First-principles data

β-Si3N4 [P63/m], Si on N's site next to a vacancy of N, charge 0, on the N site with 3 Si at 1.73 Å and the N site with 3 Si at 1.73 to 1.74 Å, atom: N with 3 Si at 1.72 to 1.73 Å, 4.9 Å from the defect by HSE06 ΔSCF on r2SCAN geometries (remark: such values missed their lab check) => N 1s binding energy shift with respect to the corresponding site in the pristine bulk -0.14 eV, N 1s binding energy minus its site-averaged value in the defect-free lattice -0.04 eV
OH-terminated α-cristobalite SiO2(101) bearing 4.9 single Si–OH groups per square nanometer, N atom (in a molecule with no bond to the surface; bonded to 3 C; accepting an H bond from O) of intact adsorbed NMe3, adsorbate coverage of 0.61 per nm² by r2SCAN ΔSCF on r2SCAN+rVV10 geometries (remark: not checked against measurements) => core-level N 1s binding-energy shift (relative to N bonded to 3 C in gaseous NMe3) 0.86 eV, initial-state part of the N 1s shift (relative to N bonded to 3 C in gaseous NMe3) 1.71 eV, final-state (screening) part of the N 1s shift (relative to N bonded to 3 C in gaseous NMe3) -0.85 eV
clean (-111)-oriented monoclinic HfO2 surface, N atom (bonded to 2 C and Si, and to Hf of the surface; one of 2 alike) of intact adsorbed SiMe2(NMe2)2, adsorbate coverage of 0.76 per nm² by r2SCAN ΔSCF on r2SCAN+rVV10 geometries (remark: not checked against measurements; at best metastable, as a reacted form is lower) => N 1s BE shift referenced to N attached to 2 C and one Si in BDMADMS vapor 0.88 eV, N 1s core-level shift in the initial-state approximation, referenced to N bonded to 2 C and Si in gaseous Me2Si(NMe2)2 2.23 eV, ΔE_final(N 1s) (screening part of the BE shift, vs N bonded to 2 C and Si in gas-phase SiMe2(NMe2)2) -1.35 eV
diamond cubic Si [Fd-3m], Sn on Si's site next to interstitial N, charge -1, atom: N with 3 Si at 1.74 to 1.76 Å, part of the defect by r2SCAN ΔSCF (remark: such values missed their lab check; one k-point can split like atoms by about 0.3 eV) => N 1s core-level binding energy shift relative to substitutional N on the Si site in charge state -1 -0.36 eV, initial-state contribution to the N 1s core-level shift relative to substitutional N on the Si site in charge state -1 -0.68 eV, final-state contribution to the N 1s core-level shift relative to N on the Si site in charge state -1 0.32 eV
(2×2)-O/Ru(0001) (0.25 ML, hcp hollow), N atom (bonded to 2 C and Hf; one of 2 alike) of intact adsorbed HfCp(NMe2)3, adsorbate coverage of 0.99 per nm² by PBEsol ΔSCF on r2SCAN+rVV10 geometries (remark: not checked against measurements; the hole is probably overscreened in this small cell) => E_B(N 1s) + Φ(adsorbate-free surface) − E_B(N 1s, N bonded to 2 C and Hf in gas-phase HfCp(NMe2)3) 0.26 eV